Calculated properties

With r2SCAN meta-GGA, we obtain for the actinium mercury fluoride Ac₂HgF₈ [C2/m] a n(F 2p) per atom summed over filled states of 5.6 and a F 2p-band center vs. VBM (occupied states) of -1.80 eV.

Calculations on the strontium tin germanide Sr₂SnGe₂ [Cmmm] with r2SCAN meta-GGA yield a n(Sn 5s) per atom summed over filled states of 1.7, an occupied Sn 5s band centre relative to EF of -6.83 eV, a n(Sn 5p) per atom summed over filled states of 3.2, an occupied Sn 5p band centre relative to EF of -1.82 eV, a n(Ge 4s) per atom summed over filled states of 1.5 and an occupied Ge 4s band centre relative to EF of -8.57 eV.

Calculations on intermetallic YFe₆Ga₆ [Immm] with r2SCAN meta-GGA yield a n(Y 4d) per atom summed over filled states of 2.4, an occupied Y 4d band centre relative to EF of -2.73 eV, a n(Fe 3d) per atom summed over filled states of 6.8, an occupied Fe 3d band centre relative to EF of -2.46 eV, a n(Ga 4s) per atom summed over filled states of 1.2 and an occupied Ga 4s band centre relative to EF of -6.62 eV.

Calculations on C₇H₆ClN₅ [P2₁/c] with r2SCAN+rVV10 yield a n(Cl 3p) per atom summed over filled states of 5.0 and a Cl 3p-band center vs. VBM (occupied states) of -3.17 eV.

Calculations on Ca₂NiTeO₆ [P2₁/c] with r2SCAN+U yield a n(O 2p) per atom summed over filled states of 5.2 and an O 2p-band center vs. VBM (occupied states) of -2.24 eV.

Calculations on Ti₈Ge₂C₃N₃ [P3̄m1] with r2SCAN meta-GGA yield a n(Ti 3d) per atom summed over filled states of 2.7, an occupied Ti 3d band centre relative to EF of -3.28 eV, a n(Ge 4s) per atom summed over filled states of 1.5, an occupied Ge 4s band centre relative to EF of -9.01 eV, a n(Ge 4p) per atom summed over filled states of 2.9 and an occupied Ge 4p band centre relative to EF of -3.54 eV.

With r2SCAN+rVV10, we obtain for MnAuInTe3 [Cmcm] a n(Mn 3d) per atom summed over filled states of 5.4, an occupied Mn 3d band centre relative to EF of -3.55 eV, a n(Au 5d) per atom summed over filled states of 9.6, an occupied Au 5d band centre relative to EF of -4.68 eV, a n(In 5s) per atom summed over filled states of 1.5 and an occupied In 5s band centre relative to EF of -4.81 eV.

Calculations on intermetallic Zr₃Ti₂Bi₃ [P6₃/mcm] with r2SCAN meta-GGA yield a n(Zr 4d) per atom summed over filled states of 3.2, an occupied Zr 4d band centre relative to EF of -1.87 eV, a n(Ti 3d) per atom summed over filled states of 3.1, an occupied Ti 3d band centre relative to EF of -1.52 eV, a n(Bi 6s) per atom summed over filled states of 1.6 and an occupied Bi 6s band centre relative to EF of -12.12 eV.